[r2SCAN+rVV10] ordered K0.5Na1.5AgSb (Pm, #6): NN Ag–Sb separation = 2.70 Å, NN Na–Sb separation = 3.16 Å, d_NN(Na–Na) = 3.32 Å, NN K–Na separation = 3.41 Å
[r2SCAN] La3In2Ga2 (C2/m, #12): d_NN(Ga–Ga) = 2.54 Å, NN In–Ga separation = 2.75 Å, NN La–Ga separation = 3.16 Å
[r2SCAN] L10 PdZn: NN Pd–Zn separation = 2.63 Å
[r2SCAN] RaHg5 (P6/mmm): d_NN(Hg–Hg) = 3.09 Å, NN Ra–Hg separation = 3.60 Å
[r2SCAN+rVV10] CsAgYCl5 (C2/c, #15): NN Ag–Cl separation = 2.59 Å, NN Y–Cl separation = 2.62 Å, NN Cs–Cl separation = 3.39 Å
[r2SCAN+rVV10] KSnBr2F (P21/m, #11): NN Sn–F separation = 2.06 Å, NN K–F separation = 2.69 Å, NN Sn–Br separation = 2.93 Å
[r2SCAN+rVV10] BaAu2Br8 (I422, #97): NN Au–Br separation = 2.45 Å, NN Ba–Br separation = 3.30 Å
[r2SCAN+rVV10] CaReO4I (C2/m, #12): NN Re–O separation = 1.72 Å, NN Ca–O separation = 2.34 Å, NN Ca–I separation = 3.06 Å
[r2SCAN] Mg6PdCu (I4/mmm, #139): NN Mg–Cu separation = 2.73 Å, NN Mg–Pd separation = 2.73 Å, d_NN(Mg–Mg) = 2.98 Å
[r2SCAN] EuGa2 (P6/mmm): d_NN(Ga–Ga) = 2.47 Å, NN Eu–Ga separation = 3.34 Å
[r2SCAN+rVV10] C10H8N4O6V (P21, #4): NN O–H separation = 1.00 Å, NN C–H separation = 1.08 Å, NN C–O separation = 1.23 Å, NN C–N separation = 1.33 Å, NN V–O separation = 1.59 Å
[r2SCAN] LiIrF5 (C2/c, #15): NN Li–F separation = 1.88 Å, NN Ir–F separation = 1.91 Å
[r2SCAN+rVV10] Rb2Mg3Cl8 (C2/m, #12): NN Mg–Cl separation = 2.47 Å, NN Rb–Cl separation = 3.16 Å
[r2SCAN] LaTaN2S (P4mm, #99): NN Ta–N separation = 2.05 Å, NN Ta–S separation = 2.36 Å, NN La–N separation = 2.44 Å
[r2SCAN] Co3InB (Pm-3m): NN Co–B separation = 1.93 Å, NN Co–In separation = 2.73 Å
[r2SCAN] LuFe2 (P63/mmc, #194): d_NN(Fe–Fe) = 2.52 Å, NN Lu–Fe separation = 3.00 Å
[r2SCAN+rVV10] C15H15NO8 (P-1): NN H–O separation = 0.98 Å, NN C–H separation = 1.08 Å, NN C–O separation = 1.21 Å, NN O–N separation = 1.23 Å, d_NN(C–C) = 1.34 Å
[r2SCAN+rVV10] C7H7N13O7 (P-1, #2): NN H–O separation = 0.97 Å, NN H–N separation = 1.02 Å, NN O–N separation = 1.23 Å, NN C–N separation = 1.31 Å, d_NN(C–C) = 1.40 Å
[r2SCAN+U] Sr3YCoO6 (R-3c, #167): NN Co–O separation = 1.99 Å, NN Y–O separation = 2.25 Å, NN Sr–O separation = 2.56 Å
[r2SCAN] Na3Ca2NbS6 (C2/m): NN Nb–S separation = 2.48 Å, NN Ca–S separation = 2.79 Å, NN Na–S separation = 2.81 Å
[r2SCAN] Mo3N2 (R-3c, #167): NN Mo–N separation = 2.08 Å
[r2SCAN+U] Tl3AgPu2O9 (P-3m1): NN Pu–O separation = 1.94 Å, NN Ag–O separation = 2.39 Å, NN Tl–O separation = 2.98 Å
[r2SCAN] K4Cu3PdF12 (Im-3m, #229): NN Cu–F separation = 1.94 Å, NN Pd–F separation = 2.13 Å, NN K–F separation = 2.88 Å
[r2SCAN] Au5AlSn4 (P-1, #2): NN Au–Al separation = 2.54 Å, NN Au–Sn separation = 2.77 Å
[r2SCAN+rVV10] LaAcIn2Se4 (P2/m, #10): NN La–Se separation = 3.02 Å, NN Ac–Se separation = 3.10 Å, NN In–Se separation = 3.29 Å
[r2SCAN] SrAu4ZnIn (I-4m2, #119): NN Zn–In separation = 2.76 Å, d_NN(Au–Au) = 2.80 Å, NN Sr–Au separation = 3.08 Å
[r2SCAN] Pd8Pt2Cu (C2/m): NN Pd–Cu separation = 2.70 Å, d_NN(Pd–Pd) = 2.70 Å, d_NN(Pt–Pt) = 2.75 Å
[r2SCAN] Hf3Tc2In (P4/mmm): NN Hf–Tc separation = 2.76 Å, NN Hf–In separation = 3.07 Å
[r2SCAN] TaW3 (R-3m, #166): NN Ta–W separation = 2.77 Å, d_NN(W–W) = 2.77 Å
[r2SCAN] Ti2RuPd (P4/mmm): NN Ti–Pd separation = 2.69 Å, NN Ti–Ru separation = 2.69 Å
[r2SCAN+rVV10] Rb2NdSmS4 (P2/m, #10): NN Sm–S separation = 2.83 Å, NN Nd–S separation = 2.85 Å, NN Rb–S separation = 3.31 Å
[r2SCAN] Zr2CoGa8 (P4/mmm): NN Co–Ga separation = 2.42 Å, d_NN(Ga–Ga) = 2.56 Å, NN Zr–Ga separation = 2.88 Å